Simulation summary

Crystal	Method	Remark	lg(k_des/s⁻¹) at T = 200 °C	lg(k_des/s⁻¹) at T = 300 °C	lg(k_des/s⁻¹) at T = 400 °C
MoOBr4 adsorbed on Mo/Si-terminated tetragonal MoSi2(110)	detailed balance with unit sticking on RPBE//rev-vdW-DF2	the same calculation in rev-vdW-DF2 missed its lab check on binding energies	-19.0	-12.6	-8.2